corundum Al2O3 (space group R-3c), diffusion of Al-site Hf via Al vacancies, doubly negative; r²SCAN; migration barrier (within the (0 0 1) plane): 2.53 eV; top of the highest hop in which the guest moves: 2.34 eV; upper bound on the migration barrier (in all three dimensions): 2.72 eV
Cd(OH)Cl(10-10) (space group P63mc), outermost layer a half-occupied layer of O2H2, subsurface CdCl, from the bulk band edges; HSE; electron affinity: 4.3 eV